DFT results

clean Mo(110) surface, surface Mo atom (bonded to 10 Mo, and to Cl of the adsorbate; level with the adsorbate-free surface's top heavy atom; one of 8 alike) beside reacted MoOCl4 (split into ClMoO (on Mo) and 3 × Cl (on Mo)), adsorbed at an areal density of 0.89/nm² / r²SCAN ΔSCF on r²SCAN+rVV10 geometries (remark: its lab check passed, but had no case like this; other products may be lower) / Fermi-referenced Mo 3d5/2 XPS binding energy calibrated to a single measured peak: 227.72 eV / molybdenum 3d5/2 core-electron binding energy shift (ΔCEBE) from the same level in the substrate: -0.18 eV / initial-state contribution to the Mo 3d5/2 core-level shift relative to the substrate peak: -0.07 eV / ΔBE_final(Mo 3d5/2) vs. substrate peak: -0.11 eV